Computed values

CuNi3 (Pm-3m)
functional: PBE
remark: doubtful
maximum atom-resolved spin moment: 0.505 μ_B